DFT results

Formula & Symmetry & Case & Theory & E$_{surf}$ [J m⁻²] \\
\hline
intermetallic CaMgCu$_4$ & No. 216 & (2 1 0) face & DFT (r2SCAN) & 1.20 \\